Simulation summary

compound & space group & system & functional & surface energy per unit area [J/m^2] \\
\hline
I2 Mg1 & P-3m1 & (0001) facet & r2SCAN+rVV10 & 0.1 \\
Au1 N1 Sr1 & C2/m & (11-1) facet & r2SCAN+rVV10 & 0.6 \\
Ga2 Y1 & P6/mmm & (10-11) facet & DFT (PBE) & 1.0 \\
B1 Ru1 & P-6m2 & (11-20) facet & DFT (r2SCAN) & 3.1 \\